B3LYP-D4/C-PCM run on TS1 of Si(OSiH₃)₂(OH)-OSiH₃ + H2O (Si–O scission, NH₃-assisted, aqueous, SiO₂ cluster model), 3 further explicit waters, etchant at 1 mol/L, associative path; at this point: Si-O forms and H transfer finished: interatomic distance r(Si-O) for the bond to the departing group = 1.665 angstrom, imaginary frequency magnitude = 502 cm-1, bond-forming Si–O distance = 1.924 angstrom, angle between the incoming and leaving groups at the reaction center = 86 °
detailed balance with unit sticking on rev-vdW-DF2 run on CH₃CH(CH₃)NCH₂ adsorbed on the Ni (111) facet (remark: this method missed its lab check on binding energies) finished: log10(k_des/s⁻¹) at 200 °C = 2.8, log10(k_des/s⁻¹) at 300 °C = 5.4, log10(k_des/s⁻¹) at 400 °C = 7.3
transition-state theory on optB88-vdW//r²SCAN+rVV10 run on clean TiN (100) facet, reaction MoOCl4 → MoOCl3* + Cl* at a full inhibitor layer of acetylacetone (enol) (bound by Hacac → C5H7O2* + ½ H2; 3.4 per nm²), less one molecule per cell,, 1.78 nm² cell, gas at 10 Pa (remark: not checked against measurements; from a constrained structure, not a true saddle; its electronic state is in doubt; the product can fall back, so it assumes a further step that takes 1 s; with estimated vibrations) finished: log₁₀ of the net reaction rate per surface site (s⁻¹) at 250 °C, side reactions ignored = -0.8, log₁₀ of the net reaction rate per surface site (s⁻¹) at 400 °C, side reactions ignored = -0.5, log₁₀ of the net reaction rate per surface site (s⁻¹) at 550 °C, side reactions ignored = -0.3
DFT (PBEsol) run on Cu in Fm-3m, solute Mo on the (111) surface, unreconstructed, with the B step (close-packed, with a triangular microfacet), on the vicinal (332) surface with terraces 11.7 Å wide, one Mo per 7.6 Å of step, with Mo as an adatom on the terrace, in an fcc hollow finished: μ(Mo) = 3.4 μ_B
rev-vdW-DF2 run on Cu(hfac)(vtms) adsorbed on Al-terminated θ-CuAl2(001), hfac: hexafluoroacetylacetonate, vtms: vinyltrimethylsilane, SiC5H12 finished: Cu–O bond distance in the adsorbate = 2.06 angstrom, longest intra-adsorbate O-C bond length = 1.44 angstrom, longest intra-adsorbate C-F bond length = 1.37 angstrom
r²SCAN+rVV10 run on SiHMe3 adsorbed on amorphous Al2O3 with 7.2 OH per nm², coverage 0.90 per nm², intact (remark: one small patch, and a learned potential made the glass; the surface is metastable, as it has a lower form) finished: nearest nonbonded approach of adsorbate H to surface H = 1.95 angstrom, largest Δr(Si–C) upon adsorption = 0.014 angstrom
PBEsol + SOC + Landauer transport run on Σ35 (513)[11-2] symmetric tilt grain boundary in fcc Au (remark: the same calculation in r2SCAN missed its lab check) finished: RA product = 0.218 fΩ m², mean probability of electron backscattering at the interface = 16.2 %, Landauer conductance divided by cross-sectional area = 0.7432 ×10¹⁵ S/m²
ωB97M-V//r²SCAN+rVV10 run on fluorinated β-Ga₂O₃(010), θ(F) = 11.6 nm⁻², reaction Ga(hfac)2* + F* + Hhfac(g) → Ga(hfac)3* + HF(g) at a top Ga atom (originally bonded to 3 F and 2 O), 1.37 nm² cell (remark: not checked against measurements; a state may be metastable; crowded by its periodic images; the surface is metastable, as it has a lower form) finished: reaction energy of the ligand's uptake = 0.57 eV
HSE06 hybrid DFT run on O vacancy in the vicinity of the a-InGa₃Zn₂O₈/a-HfO₂ interface, 0.7 Å into the amorphous InGa3Zn2O8 from interface 2, total charge +2, reaction: H in the O vacancy + H on a nearby anion → the vacancy + H2 (remark: one path at one site in one model; the reactants have a lower arrangement; the start differs between HSE06 and r2SCAN; not checked against measurements) finished: forward reaction barrier = 0.78 eV, energy of the final state relative to the initial state = 0.61 eV
ωB97M-V//ωB97X-D3(BJ) run on unimolecular decomposition of the free TaHCl cation to Cl + TaH⁺ (remark: not checked against measurements) finished: reaction energy for dissociation at 0 K = 4.61 eV
detailed balance with unit sticking on RPBE//rev-vdW-DF2 run on I2 on Si-terminated TaSi₂(101̄2) (remark: the same calculation in rev-vdW-DF2 missed its lab check on binding energies) finished: log10(k_des/s⁻¹) at 200 °C = 12.8, log10(k_des/s⁻¹) at 300 °C = 13.2, log10(k_des/s⁻¹) at 400 °C = 13.4
optB88-vdW//rev-vdW-DF2 run on the reaction MoCl5* + Si* → MoCl4* + SiCl* on Mo(321) (remark: this method puts whole depositions too far uphill) finished: ΔE_rxn (species adsorbed separately) = 0.15 eV
CCSD(T) with measured sublimation enthalpies and rev-vdW-DF2's formation energy of the solid run on reaction 1/2 [RhCl(PF3)2]2(g) + 4/3 Al(CH3)3(g) → RhAl(s) + 1/3 AlCl3(g) + 2 PF3(g) + 4 CH3(g) finished: ΔH_298K for the reaction = 4.51 eV
HSE06 on r²SCAN geometries run on low-density amorphous InGaZnO₄ (5.53 g/cm³), H atom (neighbours In at 1.97 Å (which has 4 O), In at 1.98 Å (5 O), In at 2.40 Å (4 O); nearest O at 2.43 and 2.50 Å) at an O vacancy holding one H (charge 0; as H on metal; the missing O was bonded to 3 In and 1 Zn; nearest metals In at 1.8 Å, Zn at 2.2 Å, In at 2.5 Å, In at 2.7 Å and In at 2.8 Å) (remark: a learned potential made the glass; it may ionize in a larger cell; this form is never the stable one in HSE06) finished: N_s↑ − N_s↓ in the atom's PAW sphere = 0.015 electrons
harmonic transition-state theory on r²SCAN+rVV10//rev-vdW-DF2 run on the reaction HCOOH* → COOH* + H* on Ru(10-11) (remark: the same calculation in rev-vdW-DF2 missed its lab check on barriers) finished: log10 of the forward rate constant in s⁻¹ at 200 °C = 13.0, log10 of the forward rate constant in s⁻¹ at 300 °C = 13.1, log10 of the forward rate constant in s⁻¹ at 400 °C = 13.1, log₁₀(k_−1/s⁻¹), reverse step, per site with θ = 1 for each reacting adsorbate, T = 300 °C = 4.1, log10 of the reaction probability per gas-surface collision at 300 °C = 0.0
DD-PBE0 run on interstitial oxygen in amorphous gallium zinc oxide (Ga:Zn = 5:1), at a site where it rests at charge 0 as a peroxide ion, with O bonded to Ga at 1.90 Å, Ga at 2.23 Å, Zn at 2.36 Å, and O bonded to Ga at 1.96 Å, Ga at 2.08 Å (remark: a learned potential made the glass; not checked against measurements, and a related check on crystals missed; one site in one model) finished: (0/-2) CTL below the CBM = 2.38 eV, (0/-2) CTL above the VBM = 2.57 eV
HSE06 hybrid DFT run on quartz (SiO₂) in P3₂21, trigonal, carbon substitutional on silicon complexed with an aluminum substitutional on silicon, charge +1, spin 1, about C1 symmetry, nucleus: O with 1 Si at 1.61 Å and 1 Al at 1.69 Å, 3.37 Å from the atom with the most spin finished: ¹⁷O HFC principal value A_ii (lowest in magnitude) = 0.32 MHz, intermediate-magnitude principal value of the ¹⁷O hyperfine tensor = 1.36 MHz, principal component of A(¹⁷O) with the largest absolute value = -23.1 MHz, core spin-polarisation contribution to A_iso(¹⁷O) = 6.94 MHz
PBEsol ΔSCF on r²SCAN geometries run on diamond cubic Si in Fd-3m, Sb on Si's site next to Zn on Si's site, charge -1, atom: Sb with 3 Si at 2.54 to 2.55 Å and 1 Zn at 2.57 Å, part of the defect (remark: such values missed their lab check, which had only other elements; one k-point can split like atoms by about 0.3 eV) finished: Sb 3d core-level shift with respect to Sb_Si in the +1 charge state = -1.07 eV
harmonic transition-state theory on RPBE//rev-vdW-DF2 run on the reaction Ta(HI)(NH)I* → Ta(NH)I* + HI* on N-terminated ε-TaN(10-11) finished: log10 of the forward rate constant in s⁻¹ at 200 °C = 10.3, log10 of the forward rate constant in s⁻¹ at 300 °C = 10.7, log10 of the forward rate constant in s⁻¹ at 400 °C = 10.9, log₁₀(k_−1/s⁻¹), reverse step, per site with θ = 1 for each reacting adsorbate, T = 300 °C = 7.4
ωB97M-V//ωB97X-D3(BJ) run on gas-phase dissociation GeF4(py)⁻ → GeF3(py)⁻ (as loosely held pieces) + F, py: pyridine (remark: not checked against measurements) finished: reaction energy for dissociation at 0 K = 3.05 eV
transition-state theory on ωB97M-V//r²SCAN+rVV10 run on amorphous Si3N4 with 4.3 NH2 and 4.3 NH per nm², reaction N-H* + HfCl4 → N-HfCl3* + HCl at a full inhibitor layer of 1,2,4-triazole (bound by triazole + NH2* → C2H2N3* + NH3; 3.4 per nm²), less one molecule per cell,, 1.16 nm² cell, gas at 10 Pa (remark: not checked against measurements; an unconfirmed saddle; its edge-sharing tetrahedra may be unusually reactive; one patch of a glass that a learned potential made; the slab has a lower form; with estimated vibrations) finished: common logarithm of the forward reaction rate coefficient (per second, from the adsorbed state) at 250 °C = -9.8
scalar-relativistic MP2 run on isolated neutral Na–Os diatomic system, lowest electronic state found, classical scattering by the repulsive part of the potential, by centre-of-mass energy (remark: not checked against measurements) finished: transport cross section at 100 eV = 3.64 Å², transport cross section at 300 eV = 2.18 Å², transport cross section at 1000 eV = 1.12 Å²
r²SCAN + one-dimensional multiphonon theory with HSE06 coupling run on monoclinic HfO₂ in P2₁/c, monoclinic, vanadium substitutional on hafnium, net spin 1 μB at charge 0 and 2 μB at charge -1 (remark: the host also self-traps holes; from an extrapolated curve; other routes probably dominate; such values missed their lab check badly, and real capture can be far faster) finished: σ_p(T = 300 K) for direct multiphonon capture of a hole at a defect of charge -1 = 3e-17 cm²
rev-vdW-DF2 run on CH₂CCH₂ adsorbed on the Ir (111) facet (remark: this method missed its lab check) finished: E_ads (negative if bound) = -2.66 eV, ΔE_f [CH₄(g)/H₂(g) reference] = 2.05 eV
HSE06 ΔSCF on r²SCAN geometries run on amorphous phase of In-Ga-Zn-O with 1:2:1 cation stoichiometry, Zn atom (neighbours O at 1.88, 1.99, 2.05 and 2.10 Å; nearest metal Ga at 2.92 Å; 3.76 Å from the defect) at interstitial H (charge +1; as a hydroxyl; nearest metals Ga at 2.4 Å, Ga at 2.4 Å, Ga at 2.7 Å, Ga at 2.8 Å and Ga at 3.2 Å) (remark: not checked against measurements; a learned potential made the glass; includes a lasting rearrangement of the glass; without the cell's charged background, about 0.2 eV higher per unit of positive charge) finished: ΔE_B(Zn 2p) with respect to the pristine-film Zn average = 0.21 eV
r²SCAN+rVV10 run on bare W(110), reaction Hf(OtBu)4 → C16H35HfO4* + H* (by C-H scission; Hf(OtBu)4 = tetrakis(tert-butoxo)hafnium) at a full inhibitor layer of (dimethylamino)trimethylsilane (bound by SiMe3(NMe2) → SiC5H14N* + ½ H2; 2.0 per nm²), less one molecule per cell,, 1.48 nm² cell finished: reacting C-H distance at the transition state = 1.51 angstrom, reacting H-W distance at the transition state = 1.82 angstrom, reacting C-W distance at the transition state = 2.43 angstrom
r2SCAN meta-GGA run on amorphous In-Ga-Zn oxide (In:Ga:Zn = 5:1:3), O atom (bonded to 1 In, 1 Ga and 2 Zn; 3.17 Å from the defect) at interstitial H (charge +1; as a hydroxyl; nearest metals Zn at 2.2 Å, Ga at 2.5 Å, In at 2.7 Å, In at 2.7 Å and In at 2.7 Å) (remark: not checked against measurements; a learned potential made the glass; the structure isn't a minimum in HSE06; without the cell's charged background, about 0.2 eV higher per unit of positive charge; with the core hole its sign may differ) finished: initial-state chemical shift of the O 1s binding energy from its mean in the defect-free film = 0.22 eV, defect-induced initial-state shift in the O 1s binding energy of the same atom = -0.05 eV
DFT (PBEsol) run on anatase TiO₂ supercell of 16 formula units with 1 Ti replaced by Sr and 2 H added interstitially, lowest arrangement found, stress-free, space group C2, the ideal anatase cell's axes a ≤ b (remark: not checked against measurements; includes local shifts around the defects) finished: mean Ti polar displacement ⟨u_a⟩ = 0.019 angstrom, average polar shift of Ti in the b direction = 0.019 angstrom, mean Ti polar displacement ⟨u_c⟩ = 0.000 angstrom, formal-charge ionic polarization = 2.7 μC/cm²
DFT (PBEsol) run on monoclinic (P21/c) Hf₀.₅Zr₀.₅O₂ with La on 12.5% and Ce on 6.25% of cation sites and compensating vacancies on 3.12% of O sites, stress-free, one quasi-random Hf13Zr13La4Ce2O62 cell (remark: not checked against measurements; the polar phase is strongly distorted) finished: energy relative to the polar orthorhombic Pca2_1 phase = 25.5 meV per formula unit
LAK run on LiPt3B in P-62m, r2SCAN structure finished: G/A (ballistic) across (0001) = 0.919 ×10¹⁵ S/m², G/A (ballistic) across (101̄0) = 0.346 ×10¹⁵ S/m², G/A (ballistic) across (112̄0) = 0.336 ×10¹⁵ S/m², G/A (ballistic) across (101̄1) = 0.870 ×10¹⁵ S/m²
r²SCAN+rVV10 run on a shorted capacitor of polar (Pca21) Hf0.5Zr0.5O2 (001) between Mo(110) electrodes, 8 cation planes thick, ordered alloy, bcc Mo strained to fit the film, single domain, polarization counted from cubic fluorite, with Si in place of all the outermost cations at its top interface, polarized toward the top interface, planes counted from the interface that the polarization points away from (remark: not checked against measurements; an interface reacted) finished: DOS at the Fermi level in cation layer 7 = 0.011 per eV per cation, DOS at the Fermi level in cation layer 8 = 0.034 per eV per cation
LC-ωPBE-D3(BJ)/SMD//B3LYP-D4 run on In-N cleavage by HCl(aq) in a model of InN in alkali (cluster: [In(OH)₃-NH₂]⁻), 3 further explicit waters, etchant at 1 mol/L, its parts already together, a path on which the metal first binds the new group (remark: this method missed its lab check; the change with temperature is unreliable; the metal has fewer neighbors than in many solids, so may react far more easily than its film; the metal may hold too few waters; ωB97M-V's barriers on metals are below measured ones) finished: log10 k (Eyring, per bond, k in s⁻¹, 80 °C, 1 M preassociated etchant) = 7.2